Calculated properties

## reaction CH3CH2I* → CH3CHI* + H* on Ru(0001) precovered with 0.6 p-cymene per nm², 1.59 nm² cell, cymene: p-cymene
r2SCAN+rVV10//rev-vdW-DF2 results
remark: the same calculation in rev-vdW-DF2 missed its lab check on clean surfaces' barriers; any barrier to entering the layer is left out; only an estimate, as no saddle converged; further bonds break past the saddle; the top lies below the separated reactants or products
energy of the transition state relative to the gas-phase reactant: -1.13 eV

## the reaction Rh(C2H4)2(acac)* → Rh(C2H4)2* + acac* on Rh(211) precovered with 5.6 Al per nm², 1.78 nm² cell, acac: acetylacetonate
RPBE//rev-vdW-DF2 results
energy of the transition state relative to the gas-phase reactant: -0.25 eV

## CH3CH2OH(ads) → CH2CH2OH(ads) + H(ads) on Mo(110) at a PhEt precoverage of 1.7 nm⁻², 1.75 nm² cell, PhEt: ethylbenzene
optB88-vdW//rev-vdW-DF2 results
remark: the same calculation in rev-vdW-DF2 missed its lab check on clean surfaces' barriers; the search may have missed a lower arrangement of the layer; any barrier to entering the layer is left out
energy of the transition state relative to the gas-phase reactant: -0.03 eV